Calculated properties

1. monoclinic Co4CuAl12 (No. 12): r2SCAN ρλ product along the least favorable axis 63.7 ×10⁻¹⁶ Ω m²
2. tetragonal AgCuRuF6 (No. 102): r2SCAN calculated minimum vertical gap between the valence and conduction bands 0.06 eV
3. CdUO4 (Cmmm): r2SCAN energy spacing of the two uppermost valence bands 0.27 eV
4. tetragonal MgHfRh2 (No. 123): r2SCAN Hf 5d contribution to N(EF) in states per eV per Hf atom 0.23, Rh 4d contribution to N(EF) in states per eV per Rh atom 0.25
5. orthorhombic Ba3Ni2Sn7 (No. 65): r2SCAN cell volume per atom 28 Å3/atom
6. orthorhombic LiWSb2O8 (No. 65): r2SCAN+U energy offset ΔE to the next same-spin valence band 2.06 eV
7. rhombohedral InUBr6 (No. 148): r2SCAN+U 5s orbital population per In atom (occupied states) 1.9, DOS-weighted average of E − E_VBM over occupied In 5s states -2.24 eV, 5p orbital population per In atom (occupied states) 0.8, 6d orbital population per U atom (occupied states) 2.5, 5f orbital population per U atom (occupied states) 2.7, DOS-weighted average of E − E_VBM over occupied U 5f states -1.57 eV
8. tetragonal LaAgGa2Al4 (No. 123): r2SCAN average interband ε₂ between 800 and 2500 nm 41
9. trigonal LiPbCeBr6 (No. 163): r2SCAN+U 4p orbital population per Br atom (occupied states) 5.4, DOS-weighted average of E − E_VBM over occupied Br 4p states -2.28 eV
10. orthorhombic HfTa5 (No. 65): r2SCAN incompressibility 178 GPa
11. hexagonal Mg3Rh2PdSn3 (No. 189): r2SCAN N(EF) 0.21 per eV per atom
12. tetragonal SrRhPdSn2 (No. 129): r2SCAN width of the hyperbolic frequency range 0.00 eV, average interband ε₂ between 800 and 2500 nm 35